anatase TiO2 with 1 Al for Ti and 1 P for Ti in 16 formula units (lowest arrangement found, stress-free, space group P1, the ideal anatase cell's axes a ≤ b) was studied in r2SCAN+rVV10 (remark: this method missed its lab check; the cell is polar, so this may be a frozen ferroelectric's response), where its soft-mode frequency along b equals 206 cm-1, its soft-mode share of the ionic permittivity along a equals 0.12, its soft-mode share of the ionic permittivity along b equals 0.11 and its soft-mode share of the ionic permittivity along c equals 0.19.